DFT results

Formula; Space group; Case; Method; Energy relative to the unstrained cell [meV/atom]; Mean in-plane stress, positive in tension [GPa]
SnSi3O8; Cmmm; +1% biaxial strain in the (001) plane; PET-OMat-S (machine-learned potential); 2.140; 3.651